{"compound": "Sr3Cd2InAl6Sb3", "space_group": "P31m", "method": "PBE+rVV10L", "remark": "doubtful: it includes the strain energy of another functional's geometry", "excess enthalpy over a mechanical mixture of P3m1 SrInAl2Sb and P3m1 SrCdAl2Sb [meV atom⁻¹]": 3.951}